DFT results

crystal  symmetry  system  functional  remark  net magnetization [μB per atom]
Ba2CuGe2O7(100) slab  P-421m, no. 113  4.2 Å film  PBEsol+U  -  0.08
FeCo5(110) slab  P4/mmm, no. 123  10.4 Å film  HSE12  -  2.17
Fe2CoNiPt2  Amm2  -  DFT-PBEsol  -  1.48
Ta2W9Mo  -  (10-10) film, about 8 Å thick ({211} on the underlying cubic axes), with Co for the outermost W  DFT-PBEsol  -  0.18
WVO4  I41md  (110) surface, 4.7 Å film  DFT-r2SCAN  -  0.17
FeRh2Al8  -  (001) film, about 11 Å thick (on the ordered crystal's own axes)  HISS  not the ground state  0.10
IrCoCuAl(110) slab  F-43m, no. 216  8.2 Å film  vdW-DF  -  0.35
Cr2CoB2(101) slab  P4/mbm, no. 127  5.2 Å film  DFT-PBEsol  doubtful  0.18
Hf2VSnS8  P2/m, no. 10  nanosheet, 2 layers  r2SCAN+D3(BJ)  -  0.08
RhNi4Cu4  I4/mmm, no. 139  -  WC  -  0.07
CrPd8  I4/mmm  (110) surface, 11.6 Å film  HSE03  not the ground state  0.24
NaDySe2  R-3m, no. 166  -  SCAN+rVV10  -  1.24